Simulation summary

Within DFT-PBEsol, RuIrO4 in #65 is found to have a volume of 10.4 Å³/atom.